Calculated properties

The (110) facet of GdFe4Al8 (space group I4/mmm, #139) (GdFe2 termination above 2 Al) was studied in r²SCAN, where its work function equals 3.5 eV.
The (0001) surface of Ca5Ni15B4 (space group P63/mmc) (ending in Ca over 3 Ni, 2 B, Ca, 3 Ni, CaNi2, 3 Ni, Ca, 2 B, 3 Ni, Ca, Ni, Ca, 3 Ni and 2 B) was studied in r²SCAN, where its work function equals 1.8 eV.
Within r²SCAN, the (010) surface of Y3Co2Ge3 (space group Cmcm) (ending in 2 Y over 2 Ge) is found to have a work function of 2.9 eV.
Within r²SCAN, the (001) facet of Mn3B4 (space group Immm, #71) (Mn termination above B) is found to have a work function of 3.4 eV.
Within r²SCAN, the (001) facet of Sc2CuAu3 (space group P4mm, #99) (Au termination above Sc) is found to have a work function of 4.8 eV.
The (031) facet of YPdGe (space group Imm2, #44) (Y3PdGe2 termination above Pd) was studied in r²SCAN, where its work function equals 3.1 eV.
The (111) facet of Co21Ge2B6 (space group Fm-3m, #225) (3 Co termination above 3 Co and 3 B) was studied in r²SCAN, where its work function equals 4.4 eV.
Within r²SCAN, the (11-20) facet of YCo3B2 (space group P6/mmm, #191) (YCoB2 termination above 2 Co) is found to have a work function of 3.1 eV.